Compound  Space group  Theory  Remark  Orientationally averaged effective hole mass (harmonic average) [m_e]
trigonal C<sub>12</sub>GePb<sub>2</sub>Si<sub>9</sub>  P3m1, No. 156  GFN1-xTB (tight binding)  doubtful  1.430